First-principles data

formula, space group, system, theory, remark, ¹¹B Fermi contact term A_iso [MHz], ¹¹B anisotropic hyperfine constant b (A∥ = a + 2b) [MHz], ¹¹B nuclear quadrupole coupling eQV_zz/h [MHz], Voronoi atomic spin population ρ [electrons]
BN (boron nitride), F-43m, "Si(B) defect, charge 0, spin 1/2, about C3v symmetry, nucleus: B with 4 N at 1.54 to 1.58 Å, 2.62 Å from the atom with the most spin, mean of 3 alike", DD-PBE0 on HSE06 geometries, this charge is never the stable one; the cell is far too small for this state, 0.09, 0.66, 0.48, 0.010
α-quartz silica, -, "K(i)-B(Si) pair, charge +1, spin 1/2, about C1 symmetry, nucleus: B with 3 O at 1.35 to 1.38 Å, part of the defect, 2.79 Å from the atom with the most spin", DD-PBE0 on HSE06 geometries, -, -0.27, 1.04, 3.44, -0.001